ThMgGe [I4/mmm] / DFT-PBEsol / room-temperature resistivity 19 μΩ·cm
Li2Pd3Cu2 [P-3m1] / DFT (r2SCAN) / room-temperature resistivity 4 μΩ·cm